1. Ag2Te (silver telluride) in No. 129: HSE computed E_g^SOC 0.00 eV [lab value: Ag2Te (P21/c): band gap = 0.06 eV (bulk)]